Computed values

compound  case  theory  remark  activation energy (Ea) relative to the adsorbed reactant state [eV]  ETS − E(gas-phase reactant) [eV]
reaction Ru(CH2CHCH2)2(cod)* → Ru(CH2CHCH2)(CH2CHCH)(cod)* + H* on Ru(0001)  cod: 1,5-cyclooctadiene  r²SCAN+rVV10//rev-vdW-DF2  the same calculation in rev-vdW-DF2 missed its lab check; it probably has a faster way to split  0.23  -1.66